## Nb2V3W3 [Cmmm]
HISS results
density of states within about 0.4 eV of the Fermi level: 0.759 states/eV per atom
shear modulus (Hill average): 37.67 GPa
Young's modulus (Hill average): 107.3 GPa
energy of mixing from V5W3 and Nb5W3 in the Cmmm structure: 48.41 meV/atom
Poisson's ratio (Hill average): 0.424
longitudinal speed of sound in a polycrystal: 4.858 km/s

## ZrWN2 [P-6m2], H_N center (next to 2 W and 3 Zr), 1 in 16
PBEsol results
density of states within about 0.4 eV of the Fermi level: 0.369 states/eV per atom

## Li2SrAg2P2 [R-3m], Si substituting for P, 1 in 8
MS-B86bl results
density of states within about 0.4 eV of the Fermi level: 0.127 states/eV per atom

## Ti4TaRu3Al2 [P4mm], Ru_Al (q = 0) center (next to 4 Al, 2 Ru and 8 Ti), 40-atom cell
BEEF-vdW results
density of states within about 0.4 eV of the Fermi level: 0.820 states/eV per atom

## Ca3Mg7Zn2 [R-3m], Au_Zn center, 1 in 8
PBEsol results
density of states within about 0.4 eV of the Fermi level: 0.601 states/eV per atom

## TaTcIrAl [F-43m], Nb_Ta center, 25% Nb
r²SCAN+SOC results
density of states within about 0.4 eV of the Fermi level: 0.053 states/eV per atom

## Ca2FeWO6 [R3], Nb substituting for W, 1 in 4
PBEsol results
density of states within about 0.4 eV of the Fermi level: 0.268 states/eV per atom
spin polarisation near the Fermi level: -98.19 %
net spin moment of the cell: 17 μB
largest spin moment on one atom: 3.582 μB

## Pt2Pd7 [P-62m], Pt_Pd (q = 0) center (11-fold site), 27-atom cell
r²SCAN results
density of states within about 0.4 eV of the Fermi level: 1.653 states/eV per atom